First-principles data

Crystal  Symmetry  System  Method  Result
Ge2Se3  R-3m  -  r2SCAN meta-GGA  intermediate-to-maximum principal plasma frequency ratio 1; flat-surface solar absorptance 53 %; T_vis (daylight, 10 nm thick film) 32 %; localized surface plasmon resonance quality factor −ε_1/ε_2 at 633 nm 0.00; reflectivity at 633 nm 42 %; reflectance difference between polarizations at 633 nm 2 points
LuZrCdTl5  P4/mmm  (001) surface  r2SCAN meta-GGA  γ_surf 0.71 J m⁻²